We ran r²SCAN on zinc blende Al0.75Sc0.25N with Si on 12.5% of the cation sites and compensating vacancies on 4.17% of the cation sites (stress-free, one quasi-random Al28Sc12Si6N48 cell) (remark: not checked against measurements) and found that its energy relative to the wurtzite phase is 84.2 meV per formula unit.
When lutetium-doped zinc blende AlN, 25 at.% on the cation sublattice (stress-free, one quasi-random Al36Lu12N48 cell) is calculated with HSE06 on r²SCAN+rVV10 geometries (remark: not checked against measurements), the energy relative to the wurtzite phase is 112.8 meV per formula unit.
When scandium-doped zinc blende AlN, 16.7 at.% on the cation sublattice (stress-free, one quasi-random Al40Sc8N48 cell) is calculated with r²SCAN (remark: not checked against measurements), the energy relative to the wurtzite phase is 75.8 meV per formula unit.
We ran PBEsol on La:AlN (layered hexagonal, held planar, 8.33 cat.% La, full dopant columns along [0001]) (stress-free, Al44La4N48 cell) (remark: not checked against measurements) and found that its energy relative to the wurtzite phase is 250.9 meV per formula unit.
We ran LDA on zinc blende ZnO with Cd on 4.17% of the cation sites (stress-free, one quasi-random Zn46Cd2O48 cell) (remark: not checked against measurements) and found that its energy relative to the wurtzite phase is 13.3 meV per formula unit.
When GaN in the NaCl (B1) structure containing 12.5% zinc and 12.5% titanium on the metal sites (stress-free, one quasi-random Ga36Zn6Ti6N48 cell) is calculated with PBEsol (remark: the same calculation in r2SCAN+rVV10 missed its lab check), the energy relative to the wurtzite phase is 610.0 meV per formula unit.
We ran r²SCAN on rock salt AlN with Lu on 4.17% of the cation sites (stress-free, one quasi-random Al46Lu2N48 cell) (remark: the same calculation in r2SCAN+rVV10 missed its lab check) and found that its energy relative to the wurtzite phase is 354.5 meV per formula unit.
When rock salt AlN with Sc on 50% of the cation sites (stress-free, one quasi-random Al24Sc24N48 cell) is calculated with PBEsol (remark: the same calculation in r2SCAN+rVV10 missed its lab check), the energy relative to the wurtzite phase is -171.3 meV per formula unit.